{"compound": "hafnium niobium vanadium oxide HfNbV2O8", "space_group": "C2/m", "system": "ferromagnetic configuration", "method": "PBEsol", "remark": "doubtful", "electronic density of states near the Fermi level (within about 0.4 eV) [states/eV per atom]": 0.503, "spin polarisation in the vicinity of the Fermi level [%]": 97.54}
{"compound": "lithium manganese cobalt oxide Li4MnCo3O8", "space_group": "R-3m", "system": "-3% (0001) biaxial strain", "method": "PBEsol", "remark": "doubtful", "electronic density of states near the Fermi level (within about 0.4 eV) [states/eV per atom]": 0.285}
{"compound": "Ti2VCN2", "space_group": "C2/m", "system": "-1% (100) biaxial strain", "method": "LDA", "electronic density of states near the Fermi level (within about 0.4 eV) [states/eV per atom]": 0.418, "E_strained − E_unstrained [meV atom⁻¹]": 3.558, "mean in-plane stress σ∥ (positive = tensile) [GPa]": -6.454}
{"compound": "zirconium aluminum carbide Zr3Al3C5", "space_group": "P6_3/mmc", "system": "+2% (0001) biaxial strain", "method": "PBEsol", "electronic density of states near the Fermi level (within about 0.4 eV) [states/eV per atom]": 0.100, "E_strained − E_unstrained [meV atom⁻¹]": 14.10, "mean in-plane stress σ∥ (positive = tensile) [GPa]": 9.079}
{"compound": "zirconium tantalum niobium nitride ZrTaNb4N6", "space_group": "P3m1", "system": "10 GPa", "method": "PW91", "electronic density of states near the Fermi level (within about 0.4 eV) [states/eV per atom]": 0.430}
{"compound": "NbMnB2", "space_group": "Amm2", "system": "no spin", "method": "r²SCAN", "electronic density of states near the Fermi level (within about 0.4 eV) [states/eV per atom]": 0.806}
{"compound": "Ca3Cu2O4Cl2", "space_group": "I4/mmm", "system": "+1.2% uniaxial strain parallel to [001]", "method": "r²SCAN", "electronic density of states near the Fermi level (within about 0.4 eV) [states/eV per atom]": 0.137, "E_strained − E_unstrained [meV atom⁻¹]": 0.267, "σ (uniaxial, tension positive) [GPa]": 0.446}
{"compound": "tantalum molybdenum rhenium sulfide TaMo2ReS8", "space_group": "Pmm2", "system": "-1.5% biaxial (010) strain at constant perpendicular cell length", "method": "rev-vdW-DF2", "electronic density of states near the Fermi level (within about 0.4 eV) [states/eV per atom]": 0.429, "E_strained − E_unstrained [meV atom⁻¹]": 6.639, "mean in-plane stress σ∥ (positive = tensile) [GPa]": -3.612}
{"compound": "MoSTe", "space_group": "P3m1", "system": "+0.8% (0001) biaxial strain", "method": "PBE+D3(BJ)", "electronic density of states near the Fermi level (within about 0.4 eV) [states/eV per atom]": 0.110, "E_strained − E_unstrained [meV atom⁻¹]": 1.505, "mean in-plane stress σ∥ (positive = tensile) [GPa]": 1.633}
{"compound": "ZrTiCu2", "space_group": "P4mm", "system": "+0.5% biaxial strain in the (001) plane", "method": "PBEsol", "remark": "doubtful", "electronic density of states near the Fermi level (within about 0.4 eV) [states/eV per atom]": 1.113}
{"compound": "nickel cobalt selenide NiCo2Se4", "space_group": "Fd-3m", "method": "RPBE", "electronic density of states near the Fermi level (within about 0.4 eV) [states/eV per atom]": 0.500}
{"compound": "CrTi6C4Ge", "space_group": "P-6m2", "method": "PBE", "remark": "doubtful", "electronic density of states near the Fermi level (within about 0.4 eV) [states/eV per atom]": 0.429, "maximum local spin moment [μ_B]": 2.506}